Compound	Symmetry	Case	Theory	Remark	Result
alpha-quartz SiO2	P3221	Sn on Si's site	DFT (r2SCAN)	-	Bader charge of the Sn atom in charge state 0 2.59 e; Bader charge of the Sn atom in charge state -1 1.99 e; Bader charge of the Sn atom in charge state -2 1.46 e
amorphous In-Ga-Zn-O (In:Ga:Zn = 3:1:2)	-	O atom (bonded to 2 In and 2 Zn; 3.77 Å from the defect) at interstitial H (charge +1; as a hydroxyl; nearest metals In at 2.6 Å, In at 2.6 Å, In at 2.7 Å, Ga at 2.8 Å and Ga at 2.9 Å)	DFT (r2SCAN)	such values missed their lab check; a learned potential made the glass	¹⁷O QCC (C_Q) -2.39 MHz; asymmetry parameter η of the electric field gradient tensor 0.41
reaction MoCp(CO)* → Mo(CO)* + (Cp)* on Mo(110)	-	-	r²SCAN+rVV10//rev-vdW-DF2	the same calculation in rev-vdW-DF2 missed its lab check; close to its periodic image, so may depend on the cell's size	intrinsic activation energy of the surface step, from the adsorbed reactant 1.03 eV
wurtzite Al0.67Sc0.33N with Si on 12.5% of the cation sites and compensating vacancies on 4.17% of the cation sites	-	stress-free, one quasi-random Al24Sc16Si6N48 cell	DFT (PBEsol)	-	ε11^S (static, ⊥ c) 10.43; ε33^S (static) 13.71
surface reaction CH3CHCH(ads) → CH3CCH(ads) + H(ads) on C49-TiSi2(021) with Si termination (lattice parameters a < c < b)	-	-	harmonic transition-state theory on RPBE//rev-vdW-DF2	-	log10 kf(200 °C) in s⁻¹ 1.5; log10 kf(300 °C) in s⁻¹ 3.4; log10 kf(400 °C) in s⁻¹ 4.8; lg(k_rev/s⁻¹) at 300 °C, site-normalised, unit coverages 6.2
gas-phase reaction ScCp2I → ScCp2 + I	-	-	a collision-limit estimate on CCSD(T)//PBE0-D3(BJ)	not checked against measurements	log10(k∞,max/s⁻¹) at 200 °C -23.5; log10(k∞,max/s⁻¹) at 300 °C -16.5; log10(k∞,max/s⁻¹) at 400 °C -11.6
gas-phase dissociative electron attachment e⁻ + ZrCpMe → ZrCp + CH3⁻	-	-	CCSD(T)//ωB97X-D3(BJ)	not checked against measurements; a ground state's spin is unsure	thermochemical onset at 0 K 3.10 eV
bare (100)-oriented silicon surface with asymmetric dimers in a primitive (2×2) pattern	-	C atom (bonded to H, 2 C and Pt) of intact adsorbed Pt(MeCp)Me3, θ = 0.85 nm⁻²	r²SCAN ΔSCF on r²SCAN+rVV10 geometries	not checked against measurements; partly dissociated, with a bond stretched by over 18%; at best metastable, as a reacted form is lower	initial-state part of the C 1s shift (relative to C bonded to H, 2 C and Pt in gaseous Pt(MeCp)Me3, 1.41, 1.43 and 2.33 Å from its heavy neighbours) 0.86 eV
amorphous Ga2O3 (a-Ga2O3)	-	O atom (bonded to 3 Ga; 3.71 Å from the defect) at an O vacancy holding two H (charge +2; as one H on metal and a hydroxyl; the missing O was bonded to 4 Ga; nearest metals Ga at 1.8 Å, Ga at 2.1 Å, Ga at 2.2 Å, Ga at 2.4 Å and Ga at 3.3 Å)	DFT (r2SCAN)	not checked against measurements; a learned potential made the glass; without the cell's charged background, about 0.2 eV higher per unit of positive charge; with the core hole its sign may differ	O 1s XPS binding energy shift (initial-state approximation) referenced to the mean of all O sites in the defect-free film 0.17 eV; change in the atom's initial-state O 1s binding energy on introducing the defect 0.07 eV
aqueous-phase [GeCl5(H2O)]−	-	singlet octahedral complex	B3LYP-D4/C-PCM with 12 explicit outer waters	-	mean length of the Ge–Cl bonds 2.321 Å; mean Ge–O(water) bond distance 1.998 Å; number of hydrogen bonds donated to outer-sphere water molecules 2; hydrogen-bond number NHB (donor: outer waters, acceptor: solute) 5
amorphous Si3N4 with 4.3 NH2 and 4.3 NH per nm²	-	reaction N-H* + Hf(OtBu)4 → N-Hf(OtBu)3* + tBuOH (Hf(OtBu)4 = tetrakis(tert-butoxo)hafnium) at a full inhibitor layer of acetylacetone (enol) (bound by Hacac + NH2* → C5H7O2* + NH3; 3.4 per nm²), less one molecule per cell,, 1.16 nm² cell, gas at 10 Pa	transition-state theory on optB88-vdW//r²SCAN+rVV10	not checked against measurements; a higher saddle may lie on the way; crowded by its periodic images; its edge-sharing tetrahedra may be unusually reactive; one patch of a glass that a learned potential made; the slab has a lower form; with estimated vibrations	base-10 logarithm of the per-site net rate in s⁻¹ at 150 °C, assuming no competing reactions -33.9; base-10 logarithm of the per-site net rate in s⁻¹ at 250 °C, assuming no competing reactions -28.1; base-10 logarithm of the per-site net rate in s⁻¹ at 350 °C, assuming no competing reactions -24.7
monoclinic hafnium(IV) oxide	No. 14	Ir interstitial defect (Ir(i)), total magnetic moment 1 μB for q = 0 and 0 μB for q = -1, metastable configuration at q = -1	DD-r²SCAN	one charge is never the lowest (negative U); the host also self-traps holes; such barriers missed their lab check, and real ones can be far lower	Eb (Marcus), hole capture, q = -1 1.75 eV
Ta at the Σ7 (21-30)[0001] STGB of Ru (hcp)	-	substitutional at Ru site, 3.28 solute atoms/nm²	r²SCAN + Landauer transport	this method missed its lab check on pure metals' clean boundaries; may not be converged	solute contribution to the specific grain boundary resistance 0.094 fΩ m²; resistance-area product 0.670 fΩ m²; mean electron reflectance 49.5 %; Landauer–Büttiker conductance per unit area 0.7391 ×10¹⁵ S/m²
ordered Hf0.5Zr0.5O2	No. 2	N substituting for O (N(O)), ordered alloy, 2i site coordinated by 1 Hf, 2 Zr and 1 O, mean distance 2.20 Å	r²SCAN with HSE06 band edges	this method missed its lab check on levels	0–0 transition energy for electron capture starting from charge state 0 3.33 eV; relaxation energy E_rel (electron capture, initial charge 0) 1.17 eV; average phonon energy for electron capture in charge state 0 52 meV; lower bound on the Huang–Rhys factor S for electron capture in charge state 0 22.4; classical CC-diagram barrier to nonradiative electron trapping by a defect of charge 0 1.00 eV; emission bandwidth at 300 K for electron capture by a center of charge 0 0.67 eV
Si DB backed by three O atoms near the Si0.75Ge0.25(001)/SiO2 interface, Si0.75Ge0.25 strained to Si	-	3.6 Å into the amorphous SiO2 from interface 2, total charge 0, reaction: Si-H + H′2 → Si-H′ + HH′	DFT (r2SCAN)	one path at one site in one model; the same calculation in HSE06 missed its lab check	forward reaction barrier 2.34 eV; reverse energy barrier 2.63 eV; reaction energy ΔEr (EFS − EIS) -0.29 eV
cubic boron monoarsenide	-	Ge substituting for B (Ge(B)), 1E20 defects/cc, defect charge +1, free-carrier scattering off	HSE06 (partly with r²SCAN force constants) + T-matrix and Boltzmann transport	the same calculation in r2SCAN missed its lab check on dopants that give free carriers; from a small supercell, whose images affect the defect strongly	average inverse relaxation time for phonon-defect scattering at 1.5 THz 0.23 ns⁻¹; average inverse relaxation time for phonon-defect scattering at 2 THz 0.90 ns⁻¹; average inverse relaxation time for phonon-defect scattering at 3 THz 13 ns⁻¹; average inverse relaxation time for phonon-defect scattering at 4 THz 130 ns⁻¹; average inverse relaxation time for phonon-defect scattering at 6 THz 51 ns⁻¹; average inverse relaxation time for phonon-defect scattering at 8 THz 21 ns⁻¹
strontium titanium trioxide	No. 221	cubic perovskite structure, in tension along [100], other stresses relaxed	HSE06 on r²SCAN geometries	the same calculation in r2SCAN missed its lab check; in r2SCAN the structure is unstable, or nearly so, even before it's strained; earlier instabilities weren't tested	estimated ideal tensile strength σ_ideal at the r2SCAN peak-stress strain 23.9 GPa
the gas-phase dissociation ZnMe(iBu) → ZnMe + iBu	-	-	r²SCAN-D4//ωB97X-D3(BJ)	not checked against measurements	energy required to break the bond at T = 0 K 2.76 eV
non-crystalline In-Ga oxide of metal composition In:Ga = 1:1	-	In atom (neighbours O at 2.06, 2.07, 2.10, 2.10 and 2.42 Å; nearest metal Ga at 3.02 Å; 3.28 Å from the defect) at interstitial H (charge +1; as a hydroxyl; nearest metals In at 2.7 Å, In at 2.7 Å, In at 2.7 Å, Ga at 3.0 Å and In at 3.3 Å)	HSE06 ΔSCF on r²SCAN geometries	not checked against measurements; a learned potential made the glass; without the cell's charged background, about 0.2 eV higher per unit of positive charge	In 3d XPS binding energy shift vs. the mean over In atoms in the defect-free film 0.19 eV
N_O defect in amorphous InGaZnO4 with a low mass density of 4.75 g cm⁻³	-	-	HISS	a learned potential made the glass; not checked against measurements, and a related check on crystals missed; the sites that gave a value needn't be typical	standard deviation over sites of the reaction energy for filling the O vacancy from ½N2 (charge +2 when empty, -1 when filled, Fermi level at the CBM) 0.62 eV
single Hf-for-Ni substitution (site depth 3.8 Å) in Ni-terminated δ-Ni2Si(100)	-	cell edges b₀ < a₀ < c₀	RPBE on rescaled rev-vdW-DF2 geometries	the same calculation in rev-vdW-DF2 missed its lab check on pure metals; the clean slab may be magnetic; a whole plane shifted sideways, so it may depend on the slab's size	reaction energy for substituting Hf for Ni, consuming solid Hf and forming ferromagnetic solid Ni 0.97 eV
Sn in place of one Si atom in the top plane of the Si-terminated IrSi(011) surface	-	axes b < a < c	r²SCAN+rVV10 on rescaled rev-vdW-DF2 geometries	the same calculation in rev-vdW-DF2 missed its lab check on pure metals; reference state: a whole plane shifted sideways, so it may depend on the slab's size	segregation energy E_seg with respect to the same type of site at a depth of 4.5 Å (negative if this site is favoured) -1.30 eV
B3 aluminium antimonide	-	Mo interstitial defect (Mo(i))	hybrid DFT (HSE06)	a lower state may be missing; a charge may not be stable; this method missed its lab check	maximum stable charge state, q_max 2 e
gaseous TeI	-	-	PBE0-D3(BJ)	spin-orbit coupling is treated only roughly	coordination bond length Te-I, central atom to ligand 2.644 Å; intrinsic atomic orbital (IAO) charge of the central Te atom 0.04 e; net Bader charge on the Te center 0.16 e
gas-phase reaction YCp2Cl → YCp2 + Cl	-	-	ωB97M-V//PBE0-D3(BJ)	not checked against measurements	BDE at 298 K 544.8 kJ/mol; Gibbs energy change on reaction at 298 K and 1 bar 507 kJ/mol; Gibbs energy change on reaction at 500 K and 1 bar 481 kJ/mol; Gibbs energy change on reaction at 700 K and 1 bar 454 kJ/mol
formation of Mo(NH2)(PF3)* and H* from Mo(NH3)(PF3)* on the Mo/N-terminated β-Mo2N(001) slab	-	-	harmonic transition-state theory on optB88-vdW//rev-vdW-DF2	the same calculation in rev-vdW-DF2 missed its lab check on barriers	log10 kf(200 °C) in s⁻¹ 6.1; log10 kf(300 °C) in s⁻¹ 7.2; log10 kf(400 °C) in s⁻¹ 7.9; lg(k_rev/s⁻¹) at 300 °C, site-normalised, unit coverages -1.7
polar orthorhombic (Pca21) ZrO2 with Zn on 3.12% of the cation sites and compensating vacancies on 1.56% of the O sites	-	stress-free, one quasi-random Zr31ZnO63 cell, uniform polarization reversal with the polar and spacer layers swapping roles	r²SCAN+rVV10	not checked against measurements	ferroelectric switching barrier 38.9 meV per formula unit; ΔE between final and initial polarization states, E_final − E_initial, with dopants kept on their original sites 18.6 meV per formula unit; half of the polarisation reversal 2P_s along the c-axis 49.9 μC/cm2
an isolated pair of neutral B and Sn atoms	-	lowest electronic state found, the interaction energy over the bare nuclei's repulsion	scalar-relativistic r²SCAN	not checked against measurements	screening function χ at an internuclear separation of 1.5 Å 0.00155; screening function χ at an internuclear separation of 1.6 Å 0.000595; screening function χ at an internuclear separation of 1.8 Å -0.000745; screening function χ at an internuclear separation of 2 Å -0.00152
C2/m β-Ga2O3 with 8.33% Si-for-Ga substitution (3.2×10²¹ dopants per cm³)	-	ordered array of neutral impurities, 4 nearest-neighbor O, pure host's r2SCAN lattice, spin-orbit coupling neglected	TASK on r²SCAN geometries	not checked against measurements	Fermi level position above the CBM 1.778 eV
K + Cd system (two neutral atoms in free space)	-	lowest-energy state found, zero impact parameter, as a function of c.m. collision energy	scalar-relativistic MP2	not checked against measurements	r_min(E = 1000 eV) 0.591 Å; r_min(E = 3000 eV) 0.4007 Å
elementary step SiH3OH* + * → SiH3* + OH* on tetragonal WSi2(112) with Si termination	-	-	harmonic transition-state theory on optB88-vdW//rev-vdW-DF2	the same calculation in rev-vdW-DF2 missed its lab check on barriers	log10 kf(200 °C) in s⁻¹ 7.0; log10 kf(300 °C) in s⁻¹ 7.8; log10 kf(400 °C) in s⁻¹ 8.3; lg(k_rev/s⁻¹) at 300 °C, site-normalised, unit coverages -1.6; base-10 logarithm of the reactive sticking coefficient at 300 °C -3.7
amorphous In-Ga-Zn-O (In:Ga:Zn = 3:1:1)	-	In atom (bonded to 7 O; 2.93 Å from the defect) at interstitial H (charge -1; as a hydroxyl; nearest metals In at 2.5 Å, In at 2.6 Å, In at 2.7 Å, Zn at 2.8 Å and In at 2.8 Å)	DFT (r2SCAN)	such values missed their lab check, which had only other elements; a learned potential made the glass; metals trap two of the electrons, and in HSE06 such forms are almost never as stable as charge +1; includes a lasting rearrangement of the glass	C_Q (e²qQ/h) of ¹¹⁵In 141 MHz; asymmetry parameter η of the electric field gradient tensor 0.36